## free-standing (110) slab of monoclinic (P21/c) HfO2 with 8 cation layers, with 1 × (O replaced by NH) on each face per 38 Å² cell
r2SCAN+rVV10 results
remark: not checked against measurements; sensitive to the arrangement of H
absolute vacuum-level difference between the two surfaces: 0.00 eV
IE shift vs. bare film (from bulk Ev, avg. of both faces): -0.28 eV

## a free-standing (010) film of 6 cation layers cut from monoclinic (P21/c) ZrO2, with 2 HF taken up on each face per 27 Å² cell
PBEsol on r2SCAN+rVV10 geometries results
remark: not checked against measurements; sensitive to the arrangement of H
absolute vacuum-level difference between the two surfaces: 0.00 eV